Simulation summary

Calculations on ScGaF6 [Fm-3m] with r²SCAN yield an electrons per atom (filled shells, F 2p) of 5.6 and a band centre from the valence band top (filled shells, F 2p) of -1.41 eV.
With r2SCAN+rVV10, we obtain for Dy2BaSe4 [No. 62] an electrons per atom (filled shells, Ba 5p) of 6.0, a band centre from the valence band top (filled shells, Ba 5p) of -12.49 eV, an electrons per atom (filled shells, Dy 5d) of 1.8, an electrons per atom (filled shells, Se 4p) of 4.9 and a band centre from the valence band top (filled shells, Se 4p) of -1.85 eV.
With r2SCAN+rVV10, we obtain for In2AsP [I-42d] an electrons per atom (filled shells, In 5s) of 1.0, a band centre from the valence band top (filled shells, In 5s) of -5.96 eV, an electrons per atom (filled shells, In 5p) of 1.7, an electrons per atom (filled shells, As 4s) of 1.5, a band centre from the valence band top (filled shells, As 4s) of -10.54 eV and an electrons per atom (filled shells, As 4p) of 3.8.
Calculations on Cu2TmSi2 [No. 139] with r²SCAN yield an electrons per atom (filled shells, Tm 5d) of 2.4, a band centre from the Fermi level (filled shells, Tm 5d) of -3.20 eV, an electrons per atom (filled shells, Cu 3d) of 9.7, a band centre from the Fermi level (filled shells, Cu 3d) of -4.00 eV, an electrons per atom (filled shells, Si 3p) of 3.3 and a band centre from the Fermi level (filled shells, Si 3p) of -3.86 eV.
With r²SCAN, we obtain for CrMnCoSi [F-43m] an electrons per atom (filled shells, Si 3p) of 3.1 and a band centre from the Fermi level (filled shells, Si 3p) of -4.81 eV.
With r²SCAN, we obtain for Ga2Zn2YLa [No. 164] an electrons per atom (filled shells, La 5d) of 2.3, a band centre from the Fermi level (filled shells, La 5d) of -1.79 eV, an electrons per atom (filled shells, La 4f) of 0.1, a band centre from the Fermi level (filled shells, La 4f) of -1.43 eV, an electrons per atom (filled shells, Y 4d) of 2.3 and a band centre from the Fermi level (filled shells, Y 4d) of -2.32 eV.
Calculations on Bi2LaO6 [No. 162] with r²SCAN yield an electrons per atom (filled shells, Bi 6p) of 1.1, a band centre from the Fermi level (filled shells, Bi 6p) of -5.45 eV, an electrons per atom (filled shells, O 2p) of 4.9 and a band centre from the Fermi level (filled shells, O 2p) of -3.66 eV.
Calculations on C14H13N3O [No. 4] with r2SCAN+rVV10 yield an electrons per atom (filled shells, C 2p) of 2.8, a band centre from the valence band top (filled shells, C 2p) of -4.96 eV, an electrons per atom (filled shells, H 1s) of 0.7, a band centre from the valence band top (filled shells, H 1s) of -5.58 eV, an electrons per atom (filled shells, O 2p) of 4.1 and a band centre from the valence band top (filled shells, O 2p) of -4.70 eV.
Calculations on TbRbSe2 [No. 166] with r2SCAN+rVV10 yield an electrons per atom (filled shells, Rb 4p) of 6.0, a band centre from the valence band top (filled shells, Rb 4p) of -10.49 eV, an electrons per atom (filled shells, Tb 5d) of 1.8, an electrons per atom (filled shells, Se 4p) of 4.9 and a band centre from the valence band top (filled shells, Se 4p) of -1.53 eV.
Calculations on Y2Mg7 [R-3m] with r²SCAN yield an electrons per atom (filled shells, Y 4d) of 2.5 and a band centre from the Fermi level (filled shells, Y 4d) of -1.09 eV.
With r²SCAN, we obtain for Sn3Pd2Ba [No. 12] an electrons per atom (filled shells, Ba 5p) of 6.0, a band centre from the Fermi level (filled shells, Ba 5p) of -13.67 eV, an electrons per atom (filled shells, Pd 4d) of 9.4, a band centre from the Fermi level (filled shells, Pd 4d) of -3.16 eV, an electrons per atom (filled shells, Sn 5s) of 1.5 and a band centre from the Fermi level (filled shells, Sn 5s) of -7.30 eV.
With r2SCAN+rVV10, we obtain for C8H18N2S [P-1] an electrons per atom (filled shells, S 3p) of 2.8 and a band centre from the valence band top (filled shells, S 3p) of -4.30 eV.